First-principles data

monoclinic zirconium oxide (P21/c), complex of C replacing O and Sr replacing Zr (C_{O}–Sr_{Zr}), charge -1, spin 1/2, on the O site with 3 Zr at a mean 2.09 Å, about C1 symmetry, nucleus: Zr with 6 O at 2.04 to 2.32 Å and 1 C at 2.27 Å, 2.27 Å from the atom with the most spin by DD-PBE0 on HSE06 geometries (remark: the isotropic part lacks core polarization) → ⁹¹Zr anisotropic hyperfine coupling constant b (A∥ = a + 2b) -1.25 MHz